[HSE] Sn₂CuNi₈Pt in P3m1, No. 156: N(E) within ~0.4 eV of EF = 0.609 states/eV per atom
[GGA-PBEsol] NiZnO₂ in R3m, No. 160, spins up-up-down-down: N(E) within ~0.4 eV of EF = 0.725 states/eV per atom, largest single-site spin moment (m_max) = 1.231 Bohr magnetons
[GGA-PBEsol] Ni₅CoS₈ in F-43m, No. 216, +0.8% uniaxial strain along [110]: N(E) within ~0.4 eV of EF = 0.578 states/eV per atom, strain-induced change in total energy = 0.373 meV/atom, longitudinal stress in uniaxial tension (+) or compression (−) = 1.105 GPa
[GGA-PBEsol] BiNi₉Sb₂O₃ in P-3m1, No. 164, +3.6% shear strain between [0001] and [1-100]: N(E) within ~0.4 eV of EF = 0.790 states/eV per atom
[HSE12s] CoNiAlSi2 in P21/m: N(E) within ~0.4 eV of EF = 0.176 states/eV per atom
[r²SCAN] Co₃YPu₄ in I4/mcm, No. 140 (remark: doubtful): N(E) within ~0.4 eV of EF = 1.506 states/eV per atom, spin polarisation in the vicinity of the Fermi level = 64.59 %, GH = 15.86 GPa, Young's modulus E in the Hill approximation = 43.70 GPa, c11 = 95.73 GPa, c12 = 67.50 GPa
[BLYP] CuAlPt₂W₂ in P2₁/m, No. 11, -1% biaxial strain in the (001) plane: N(E) within ~0.4 eV of EF = 0.517 states/eV per atom
[WC] InY₃N₂ in P6₃/mmc, No. 194: N(E) within ~0.4 eV of EF = 0.399 states/eV per atom